We ran SevenNet-0 (machine-learned potential) on tetragonal MgAlCH [P4/mmm] (remark: doubtful: it relaxed to a cell whose proportions differ from the given one's by over 8%) and found that its volume per atom is 9.6 Å³ per atom.

We ran PBE on monoclinic Ta2NbVO10 [Pm] and found that its volume per atom is 13.8 Å³ per atom.